DFT results

| compound | system | method | remark | ⁷¹Ga quadrupole coupling C_Q (eQV_zz/h) [MHz] |
|---|---|---|---|---|
| InGaZnO₄ in a low-density amorphous state at 5.24 g/cm³ | Ga atom (bonded to 4 O; 3.78 Å from the defect) at interstitial H (charge -1; as H on metal; nearest metals In at 1.9 Å, In at 2.1 Å, Ga at 3.1 Å, Zn at 3.3 Å and Zn at 3.5 Å) | HSE06 on r²SCAN geometries | such values missed their lab check; a learned potential made the glass; usually not the lowest form at this charge | -14.7 |